First-principles data

When Mg2Y2LuIn (space group No. 164) (+1.5% biaxial strain in the (0001) plane) is calculated with r2SCAN+SOC, the computed bandgap energy is 0.00 eV.
When BaAgGa3 (space group I4mm) (+2.4% biaxial strain in the (001) plane) is calculated with optB88-vdW, the ⟨σ_∥⟩ (tension positive) is 1.396 GPa.
When BaIr (space group R-3m) is calculated with BEEF-vdW (remark: doubtful), the unscreened plasma frequency along c is 1.539 eV.
We ran mBEEF on PtAl4Sn (space group No. 123) and found that its density of states N(E) averaged over approximately E_F ± 0.2 eV is 0.265 states/eV per atom.
We ran r²SCAN on Na2TlInBr4 (space group P2/m) (-3% uniaxial strain along [100]) and found that its computed bandgap energy is 2.62 eV.
We ran AM05 on LiCuInAlTe4 (space group No. 82) and found that its computed bandgap energy is 1.16 eV.
When Na2CaCl4 (space group C2/m) is calculated with MACE-MPA-0 (machine-learned potential), the bulk modulus is 16 GPa.
We ran SevenNet-0 (machine-learned potential) on HfV2PtS8 (space group No. 12) and found that its bulk modulus is 34 GPa.
We ran GGA-PBEsol on Ta2W3Ru2 (space group No. 166) and found that its C33 is 486.4 GPa, its C44 is 94.00 GPa, its ν (Hill average) is 0.340, its longitudinal wave speed c_L in a polycrystal is 5.017 km s⁻¹, its transverse elastic wave velocity in the polycrystal is 2.471 km s⁻¹ and its θ_D^el is 330.6 K.
We ran GGA-PBEsol on Mg4NbSO4 (space group No. 87) and found that its bulk modulus is 137 GPa.
We ran optB88-vdW on rhombohedral WS2 (-2.4% uniaxial strain along [1-100]) and found that its computed bandgap energy is 1.08 eV. In experiments on unstrained WS2 (3R, R3m), the optical gap is 2.07 eV.
When TlSbF6 (space group No. 12) (+1% biaxial strain in the (001) plane, other dimensions held) is calculated with GGA-PBEsol, the average nearest-neighbor distance is 2.023 angstrom, the shortest Sb–neighbor distance in the first coordination shell is 1.906 angstrom and the longest Sb–X distance (X = first-shell neighbor) is 1.911 angstrom.